compound & space group & system & theory & remark & result \\
\hline
In$_{4}$PbBi$_{3}$ & I4/mcm, #140 & geometry optimized at the r²SCAN level & LAK + Boltzmann transport with a constant relaxation time & the same calculation in r2SCAN missed its lab check on Hall coefficients for a constant mean free path; without dispersion, so weakly bound layers or chains may lie too far apart; so anisotropic that a polycrystal's value can lie far from the mean & ordinary low-field Hall coefficient R$_{H}$ for B ∥ a at 295 K (negative for electrons) 13.4 ×10⁻¹⁰ m³/C; ordinary Hall resistivity per unit field ρ$_{H}$/B at 295 K for weak B along c (negative for electron-like conduction) 6.14 ×10⁻¹⁰ m³/C; ordinary ⟨R$_{H}$⟩ (295 K, B → 0, orientation average) 11.0 ×10⁻¹⁰ m³/C \\
TiAl & P4/mmm, #123 & unsupported (110) film with a thickness of 0.42 nm, made, orientation relative to the four-atom cell axes, 3 atomic planes with aluminum as the outermost plane on each side & RPBE on rescaled r²SCAN geometries & - & Fermi-level DOS per atom 0.615 states/(eV atom) \\
SiH$_{3}$(NiPr$_{2}$) on the bare p(2×2)-reconstructed Si(100) surface with buckled dimers & - & coverage 0.85 × 10¹⁴ cm⁻², molecular state & ωB97M-V//r²SCAN+rVV10 & the same calculation in r2SCAN+rVV10 missed its lab check; at best metastable, as a reacted form is lower in r2SCAN+rVV10 & adsorption energy, negative when adsorption is favourable -1.24 eV \\
Ni(C$_{5}$H$_{5}$)$_{2}$(cr) & - & molecular crystal, sp. gr. P21/c, Z$_{prim}$ = 2, one ordered configuration of the disordered crystal & r²SCAN-D4//rev-vdW-DF2 & the same calculation in rev-vdW-DF2 missed its lab check on differences between like compounds; melting and decomposition are ignored; this method overstates metal-organics' vapor pressures, on average over tenfold & vapour pressure at 0 °C expressed as log₁₀(p/Pa) 1.0; vapour pressure at 25 °C expressed as log₁₀(p/Pa) 2.1; vapour pressure at 50 °C expressed as log₁₀(p/Pa) 3.1; vapour pressure at 100 °C expressed as log₁₀(p/Pa) 4.6; sublimation temperature T$_{sub}$ at a vapour pressure of 1 mmHg 299 K \\
bcc Ta & - & point defect $\mathrm{Cu_{Ta}}$ & RPBE & the same calculation in PBEsol missed its lab check & triply degenerate eigenvalue of the elastic dipole tensor (> 0 for dilatation of the crystal) -5.9 eV \\
AlSb & F-43m & C on Al's site, charge +1, no free-carrier scattering, 1e20 defects/cm³ & r²SCAN + T-matrix and Boltzmann transport & this method missed its lab check on dopants that give free carriers; the defect's scattering is probably a little low & phononic thermal conductivity k$_{ph}$ at 200 K 45.0 W/mK; phononic thermal conductivity k$_{ph}$ at 400 K 24.5 W/mK; phononic thermal conductivity k$_{ph}$ at 600 K 17.0 W/mK \\
unmodified (001) face of monoclinic-phase HfO$_{2}$ & - & etch step COF2(g) → COF (on 1 Hf and 1 O) + F (on 2 Hf) (COF2 breaking its C-F bond), 1.06 nm² surface cell & HSE06-D3(BJ)//r²SCAN+rVV10 & not checked against measurements; the surface is metastable, as it has a lower form & adsorption energy before reaction (negative if bound) -0.77 eV; reaction energy referenced to the separated reactants -3.52 eV \\
Rh & Fm$\bar{3}$m, #225 & Ca substituting for Rh at the (111) coherent twin boundary & PBEsol on r²SCAN geometries & not checked against measurements & segregation energy at the site closest to the fault plane (negative = bound) -0.085 eV; ΔE$_{seg}$ (most favorable site near the fault, negative = segregation favored) -0.104 eV \\
gaseous Re2(CO)10 in the saturated vapor over solid Re2(CO)10 & - & molecular crystal, space group C2/c, 2 formula units per primitive cell & PBE0-D4//rev-vdW-DF2 & the same calculation in rev-vdW-DF2 missed its lab check on differences between like compounds; melting and decomposition are ignored; this method overstates metal-organics' vapor pressures, on average over tenfold & mole fraction at T(P$_{vap}$ = 1 Torr) 1 \\
gas-phase dissociation GeF4(NHMe2)⁺ (in loosely held pieces) → GeF3(NHMe2) + F⁺ & - & - & ωB97M-V//ωB97X-D3(BJ) & not checked against measurements & E$_{diss}$ at 0 K 13.79 eV \\
amorphous InGaZnO$_{4}$ (a-InGaZnO$_{4}$) & - & In atom (bonded to 6 O; 3.76 Å from the defect) at an O vacancy holding one H (charge -1; as H on metal; the missing O was bonded to 1 In, 1 Ga and 1 Zn; nearest metals In at 1.8 Å, Zn at 1.9 Å, Ga at 2.1 Å, In at 2.7 Å and In at 3.5 Å) & HSE06 on r²SCAN geometries & such values missed their lab check, which had only other elements; a learned potential made the glass; it may ionize in a larger cell; metals trap two of the electrons, and in HSE06 such forms are almost never as stable as charge +1 & ¹¹⁵In quadrupole coupling C_Q (eQV_zz/h) 109 MHz \\
Cu & - & point defect $\mathrm{W_{Cu}}$ & GGA-PBEsol & this method missed its lab check & Ω$_{rel}$ 5.7 Å³; rate of change of formation energy with (111) in-plane biaxial tensile strain -76 meV/%; strain derivative of the defect formation energy under uniaxial tension along [100] -10 meV/% \\
hydroxylated m-ZrO$_{2}$($\bar{1}$11) with 4.5 bridging OH/nm² & - & butanethiol adsorbed, 1.33 nm² surface unit cell, gas-phase pressure of 10 Pa & transition-state theory on rev-vdW-DF2//r²SCAN+rVV10 & not checked against measurements; includes a rearrangement of the surface & log10 of the equilibrium fractional coverage of the molecular (non-dissociated) precursor state at 250 °C, ignoring its reactions -4.5 \\
single Cd atom on freestanding monolayer h-BN with a tetravacancy (one N and its three nearest neighbours missing) & - & - & HSE06+rVV10 on r²SCAN+rVV10 geometries & the same calculation in r2SCAN+rVV10 missed its lab check & E$_{ads}$ at the most favorable site, referenced to the isolated atom, positive for binding 3.78 eV; ΔE$_{min}$ (ref. adatom on pristine sheet) -3.61 eV \\
Ge_2O≡Ge dangling bond near the Ge(001)/GeO$_{2}$ interface & - & 0.9 Å into the Ge from interface 1, total charge 0, reaction: Ge-H → bare Ge + H in a nearby bond & r²SCAN & one path at one site in one model; more than one step, with one saddle converged; not checked against measurements & energy barrier from the initial state to the transition state 1.91 eV; reverse reaction barrier 0.65 eV \\
amorphous InZnO_x (In/Zn = 1/1) & - & O atom (neighbours Zn at 1.95 Å (which has 4 O), Zn at 2.01 Å (4 O), In at 2.23 Å (4 O), In at 2.30 Å (7 O); 2.72 Å from the defect) at an O vacancy (charge +1; the missing O was bonded to 1 In and 3 Zn; nearest metals In at 1.7 Å, Zn at 2.2 Å, Zn at 2.4 Å, Zn at 2.9 Å and Zn at 3.3 Å) & HSE06 on r²SCAN geometries & a learned potential made the glass; it may ionize in a larger cell; this form is never the stable one in HSE06 & atomic s spin population ρ$_{s}$ in the PAW sphere 0.006 electrons; p contribution to the atom's net spin in its projector augmented-wave (PAW) sphere 0.057 electrons \\